Simulation summary

PET-OMat-S (machine-learned potential) predicts that Mo4S5Se3 (Pm, monoclinic) (remark: doubtful: it includes the strain energy of another functional's geometry) has an E_f of -0.78 eV/atom.